RhAsS (P213); r2SCAN meta-GGA; cell volume per atom: 16.3 Å3/atom
Zn4Ga4Mo3O16 (P63mc); r2SCAN with independent particles and HSE06's gap, at long wavelengths; static birefringence Δn (IPA): 0.260; long-wavelength refractive index (IPA): 2.28